Simulation summary

Formula & Symmetry & Functional & Result \\
\hline
Mn2Zn3Sb4 & Pm, monoclinic & r2SCAN+rVV10 & volume 22.6 Å³/atom \\
(120) Mn3IrAl surface & P212121, orthorhombic & DFT (r2SCAN) & surface energy 1.98 J/m2 \\